Calculated properties

Q: What does PBEsol+DMFT give for substitutional platinum on the nickel site (site 1 of 3) in Ni7Sn (No. 187) (site fraction 1/21)?
A: The largest lasting moment of a d shell in the paramagnet is 0.346 μB and the largest instantaneous moment of a d shell is 1.049 μB.

Task: estimate the HSE06 result for ordered YTa0.5Nb0.5O4 (No. 5).
Answer: calculated band gap 5.35 eV

Q: What does r2SCAN+rVV10 give for a (100)-oriented Mg4NiO5 surface (No. 12) (17.1-Å-thick slab)?
A: The electron affinity is 4.26 eV.

Task: estimate the rigid-ion Morse (force field) result for a (001)-oriented clinopyroxene CaZnGe2O6 surface (7.9-Å-thick slab).
Answer: surface energy 1.25 J/m²

Q: What does HSE06 give for W2AlGe3 (No. 38) (remark: doubtful: it includes the strain energy of another functional's geometry)?
A: The energy of mixing from WGe2 and WAl2 in the I4/mmm structure is -78.20 meV/atom.

Task: estimate the SevenNet-l3i5 (machine-learned potential) result for Ta2Mo (No. 129).
Answer: lowest optical phonon at the zone centre (negative if imaginary) 63.97 cm⁻¹

Q: What does AM05 give for CaGa2Sn (Pnma) (remark: doubtful: it includes the strain energy of another functional's geometry)?
A: The energy of formation is -0.37 eV per atom.

Task: estimate the PBEsol result for substitutional cadmium on the magnesium site (site 1 of 4) in Mg9In2Sn (No. 123) (site fraction 1/36).
Answer: density of states within about 0.4 eV of the Fermi level 0.399 states/eV per atom